Computed values

Cs₂Li₂SiSe₄ (P-1); r2SCAN+rVV10; mean atomic volume 29 Å³/atom